Simulation summary

| formula | space group | system | functional | remark | result |
|---|---|---|---|---|---|
| Cd5Sn | R32, rhombohedral | - | PET-OMat-S (machine-learned potential) | - | formation energy 0.03 eV atom⁻¹ |
| Zr2PtNiGe2 | P-4m2, tetragonal | - | DFT-PBEsol | - | average volume per atom 17.9 Å3/atom |
| CrNiTe2 | P-3m1, trigonal | +3% strain applied along the [11-20] axis | DFT-PBE | - | mean density of states in a window of roughly ±0.2 eV centred on E_F 0.671 states/eV per atom; Fermi-surface average of v_F 3.833 10⁵ m/s; spin polarization around the Fermi energy 31.83 %; maximum spin magnetic moment on a single atom 2.681 μB; strain energy per atom 4.311 meV per atom; axial stress under uniaxial loading (tensile positive) 2.026 GPa |
| GaAlNP | Pmm2 | - | DFT-PBEsol | doubtful | mean density of states in a window of roughly ±0.2 eV centred on E_F 0.048 states/eV per atom |